DFT results

## amorphous SiO2 with 1.4 free OH groups per nm², one impact of a neutral 5 eV H atom, incident along the normal, aimed at a point 0.1 Å from the highest Si atom, on a line that passes 1.28 Å from O at the top and 1.96 Å from H 0.1 Å above the top, slab at 0 K
r2SCAN molecular dynamics results
remark: one trajectory, not a mean; a learned potential made the glass
max. recoil energy (target H atoms): 0.03 eV